DFT results

formula  space group  functional  result
K₂O₆PaPt  #225  r2SCAN meta-GGA  Bader volume averaged over K sites 16.8 Å3; Bader volume averaged over Pt sites 11.7 Å3; Bader volume averaged over Pa sites 15.3 Å3; Bader volume averaged over O sites 13.3 Å3
Ba₆PSb₂Se  #14  r2SCAN+rVV10  Bader volume averaged over Ba sites 34.5 Å3; Bader volume averaged over Sb sites 65.3 Å3; Bader volume averaged over P sites 42.5 Å3; Bader volume averaged over Se sites 42.8 Å3
AsHf₂  #58  r2SCAN meta-GGA  Bader volume averaged over Hf sites 17.6 Å3; Bader volume averaged over As sites 23.5 Å3
LiS₅Sn₂U  #36  r2SCAN+rVV10  Bader volume averaged over Li sites 3.7 Å3; Bader volume averaged over U sites 18.4 Å3; Bader volume averaged over Sn sites 24.5 Å3; Bader volume averaged over S sites 29.3 Å3
C₅H₁₆CdCl₂O₉P₂  #2  r2SCAN+rVV10  Bader volume averaged over Cd sites 14.5 Å3; Bader volume averaged over H sites 4.9 Å3; Bader volume averaged over C sites 9.1 Å3; Bader volume averaged over P sites 3.4 Å3; Bader volume averaged over O sites 16.6 Å3; Bader volume averaged over Cl sites 28.5 Å3
Cl₆CrMgSn  #9  r2SCAN+U+rVV10  Bader volume averaged over Mg sites 5.5 Å3; Bader volume averaged over Cr sites 11.5 Å3; Bader volume averaged over Sn sites 22.9 Å3; Bader volume averaged over Cl sites 30.1 Å3
BiS₄Sr₂  #55  r2SCAN+rVV10  Bader volume averaged over Sr sites 18.9 Å3; Bader volume averaged over Bi sites 20.8 Å3; Bader volume averaged over S sites 31.3 Å3
Hf₂PdW  #123  r2SCAN meta-GGA  Bader volume averaged over Hf sites 14.2 Å3; Bader volume averaged over W sites 22.4 Å3; Bader volume averaged over Pd sites 21.8 Å3
MoSi₄W  #12  r2SCAN meta-GGA  Bader volume averaged over W sites 15.2 Å3; Bader volume averaged over Mo sites 14.3 Å3; Bader volume averaged over Si sites 12.7 Å3
C₁₄H₁₈O₆  #2  r2SCAN+rVV10  Bader volume averaged over C sites 8.3 Å3; Bader volume averaged over H sites 5.7 Å3; Bader volume averaged over O sites 15.3 Å3
Ag₂F₇GaNi weberite  -  r2SCAN+U  Bader volume averaged over Ag sites 19.4 Å3; Bader volume averaged over Ni sites 8.6 Å3; Bader volume averaged over Ga sites 6.4 Å3; Bader volume averaged over F sites 12.7 Å3
LaNiO₃  #140  r2SCAN+U  Bader volume averaged over La sites 17.0 Å3; Bader volume averaged over Ni sites 7.1 Å3; Bader volume averaged over O sites 10.9 Å3
Cs2AgMnCl5  Cmc21  r2SCAN+U+rVV10  Bader volume averaged over Cs sites 36.5 Å3; Bader volume averaged over Ag sites 21.7 Å3; Bader volume averaged over Mn sites 12.8 Å3; Bader volume averaged over Cl sites 32.2 Å3
Mn₄RhV₅  #123  r2SCAN meta-GGA  Bader volume averaged over V sites 11.3 Å3; Bader volume averaged over Mn sites 14.7 Å3; Bader volume averaged over Rh sites 18.6 Å3
Au₂GaPd₆  #136  r2SCAN meta-GGA  Bader volume averaged over Pd sites 15.5 Å3; Bader volume averaged over Au sites 17.1 Å3; Bader volume averaged over Ga sites 11.6 Å3
O₆Si₂Ti  #61  r2SCAN meta-GGA  Bader volume averaged over Ti sites 8.3 Å3; Bader volume averaged over Si sites 2.8 Å3; Bader volume averaged over O sites 18.7 Å3
C₂TiY  #194  r2SCAN meta-GGA  Bader volume averaged over Y sites 14.1 Å3; Bader volume averaged over Ti sites 9.4 Å3; Bader volume averaged over C sites 14.0 Å3
iridium trioxide  #167  r2SCAN meta-GGA  Bader volume averaged over Ir sites 10.5 Å3; Bader volume averaged over O sites 10.7 Å3
Cr₄NbSn  #216  r2SCAN meta-GGA  Bader volume averaged over Nb sites 15.0 Å3; Bader volume averaged over Cr sites 12.4 Å3; Bader volume averaged over Sn sites 18.4 Å3
C₃Ga₃Nb₂Sc₄  #15  r2SCAN meta-GGA  Bader volume averaged over Sc sites 10.8 Å3; Bader volume averaged over Nb sites 14.2 Å3; Bader volume averaged over Ga sites 25.2 Å3; Bader volume averaged over C sites 14.9 Å3
CsI₆In₂Np  #146  r2SCAN+U  Bader volume averaged over Cs sites 42.2 Å3; Bader volume averaged over In sites 33.9 Å3; Bader volume averaged over Np sites 24.2 Å3; Bader volume averaged over I sites 55.9 Å3
Au₃Ba₂Ga₄Ge  #115  r2SCAN meta-GGA  Bader volume averaged over Ba sites 25.5 Å3; Bader volume averaged over Au sites 27.4 Å3; Bader volume averaged over Ga sites 17.8 Å3; Bader volume averaged over Ge sites 23.2 Å3
zinc sulfide  #186  r2SCAN meta-GGA  Bader volume averaged over Zn sites 13.1 Å3; Bader volume averaged over S sites 26.0 Å3
NiSbAsO6  P-31c  r2SCAN+U  Bader volume averaged over Ni sites 9.5 Å3; Bader volume averaged over Sb sites 8.9 Å3; Bader volume averaged over As sites 5.8 Å3; Bader volume averaged over O sites 11.8 Å3